DFT results

According to MACE-MPA-0 (machine-learned potential), a neutral Zr-site vacancy (V_Zr) in ordered Hf0.25Zr0.5Ti0.25O2 in I-42m (24-atom supercell, referenced to the pure elements) has a formation energy of 13.93 eV. At the GGA-PBE level, a neutral Li-site vacancy (V_Li) in Ga4YLi in P-6m2 (36-atom supercell, referenced to the pure elements) shows a formation energy of 0.88 eV.